With DFT (PBEsol), we obtain for AlZn (Cm) a cell volume per atom of 15 Å³/atom.
With mBEEF, we obtain for Rh5Zn (P4/mmm) a DOS near EF (about ±0.2 eV) of 1.139 states/eV per atom.
Calculations on Ga2Al2PSb3 (Pmm2) with r2SCAN+D3(BJ)-ATM yield a cell volume per atom of 26 Å³/atom.
With DFT (r2SCAN), we obtain for CuSnCl6 (R-3) a magnetic moment of 0.1 μB/atom.
Calculations on CaAsPN4 (Cc) with DFT (LDA) (remark: doubtful: it includes the strain energy of another functional's geometry) yield an excess enthalpy over a mechanical mixture of Cc CaP2N4 and Cc CaAs2N4 of 13.92 meV atom⁻¹.
Calculations on Ba2ScSnO6 (Fm-3m) with hybrid DFT (HSE06) yield a calculated band-gap energy of 0.0 eV.
With PBEsol+DMFT, we obtain for ZrTiCo2Si2 (Imma) a largest lasting magnetic moment of any d shell in the paramagnetic regime of 0.200 μB, a largest instantaneous d-shell moment m_inst of 1.619 μB and a mass enhancement factor of 1.232.
As measured, InAs (cubic, F-43m) has a density of 5.67 g/cm³ (298 K). With DFT (r2SCAN), we obtain for InAs (P63/mmc) a length of lattice vector a of 3.984 Å, a lattice parameter c of 6.773 Å, a crystal density of 6.769 g/cm³, a mean NN distance of 2.856 Å and an average bond length from In to its 6 closest atoms of 2.856 Å.
With DFT (r2SCAN), we obtain for Ti2ZrZn (P4mm) a DOS near EF (about ±0.2 eV) of 1.016 states/eV per atom, a Fermi velocity averaged over the Fermi surface of 2.614 10⁵ m/s, a direction-averaged ωp of 3.830 eV, an ωp (basal plane) of 4.082 eV, an unscreened plasma frequency along c of 3.270 eV and a mean ρ0 × λ over crystal directions of 11.20 10⁻¹⁶ Ω m².
With hybrid DFT (HSE06), we obtain for MgCdPt2In2 (P-4m2) a DOS near EF (about ±0.2 eV) of 0.407 states/eV per atom.
With PET-OMAD-S (machine-learned potential), we obtain for HgZn2Sn2Te5 (Imm2) (remark: without LO-TO splitting) a highest Γ-point phonon frequency of 129 1/cm.
Calculations on MgZr2O5 (Cmcm) with r2SCAN+D3(BJ)-ATM yield a cell volume per atom of 13 Å³/atom.
Calculations on YCuAs (P63/mmc) with DFT (PBEsol) yield a ρλ along the c-axis of 15.85 10⁻¹⁶ Ω m².
With DFT (r2SCAN), we obtain for Al2S2Se (C2/m) an effective mass of electrons of 0.59 mₑ.
Calculations on Ti2GaN (P63/mmc) with r2SCAN+D3(BJ)-ATM yield a DOS near EF (about ±0.2 eV) of 0.399 states/eV per atom.
With DFT (PBEsol), we obtain for ScBiAs2O8 (Pnc2) a total (electronic + ionic) dielectric constant of 26.